Calculated properties

At the r²SCAN level, Na2CoS2 in Ibam (temperature: 300 K) shows a 50% thermal conductivity accumulation frequency of 45 cm^-1 and a 90% thermal conductivity accumulation frequency of 133 cm^-1.